According to r2SCAN+D4, GaAlSe3 (Cmc21) has a directionally averaged hole effective mass (harmonic mean) of 1.292 m₀. According to HSE06, MgLiCuSiSTe3 (P1, triclinic) (remark: doubtful) has a directionally averaged hole effective mass (harmonic mean) of 0.464 m₀. According to TASK, CuSbSe (Pnma) (remark: doubtful: the gap is so narrow that the bands may be inverted) has a directionally averaged hole effective mass (harmonic mean) of 0.218 m₀. According to PBEsol, K2TeI3Br (Fmm2) has a directionally averaged hole effective mass (harmonic mean) of 2.329 m₀, a Hill-averaged shear modulus GH of 4.89 GPa, a Young's modulus (Voigt–Reuss–Hill average) of 12.54 GPa, a highest phonon frequency at q = 0 for the cell used in the calculation of 152.2 cm-1, a mixing energy relative to K2TeI4 and K2TeBr4 in the I4/mmm structure of 4.831 meV atom⁻¹ and a ν_VRH of 0.282. At the r²SCAN level, Li3AgBi4Zr2O8Se4 (C222, orthorhombic) shows a directionally averaged hole effective mass (harmonic mean) of 0.627 m₀. According to PBEsol, Mg4TeS3O16 (P-43m, cubic) (remark: doubtful) has a directionally averaged hole effective mass (harmonic mean) of 3.081 m₀. At the r²SCAN level, CoRhAs2S2 (P2_1, monoclinic) (remark: doubtful) shows a directionally averaged hole effective mass (harmonic mean) of 0.491 m₀. According to PBEsol, CsK2OCl (P4/mbm, tetragonal) (remark: doubtful) has a directionally averaged hole effective mass (harmonic mean) of 0.825 m₀. According to PBEsol, Cu2Ga4S6IBr (P1) (remark: doubtful: it relaxed to a cell whose proportions differ from the given one's by over 8%) has a directionally averaged hole effective mass (harmonic mean) of 0.980 m₀ and a mixing energy relative to CuGa2S3Br and CuGa2S3I in the Cm structure of -0.251 meV atom⁻¹. According to r2SCAN+rVV10, a nanosheet of CrPS3Te (C2/m, monoclinic) (2-layer-thick film) (remark: doubtful) has a directionally averaged hole effective mass (harmonic mean) of 1.355 m₀. At the LDA level, Ga2Ge2O7 (P21/c) (remark: doubtful) shows a directionally averaged hole effective mass (harmonic mean) of 2.016 m₀. At the rVV10 level, a nanosheet of TeSe2 (C2, monoclinic) (2-layer-thick film) shows a directionally averaged hole effective mass (harmonic mean) of 0.397 m₀. At the r2SCAN+D3(BJ) level, a sheet of PdSe6I2 (P-1) (3 layers) (remark: doubtful) shows a directionally averaged hole effective mass (harmonic mean) of 1.183 m₀. According to BLYP, BaSnPbTe3 (C2/m, monoclinic) has a directionally averaged hole effective mass (harmonic mean) of 0.276 m₀. According to r²SCAN, Ca2SiGeO6 (Fm-3m, cubic) (remark: doubtful) has a directionally averaged hole effective mass (harmonic mean) of 0.912 m₀. According to r2SCAN+rVV10, Ge4Zn2O4Br3Cl (P1, triclinic) (remark: doubtful) has a directionally averaged hole effective mass (harmonic mean) of 1.150 m₀.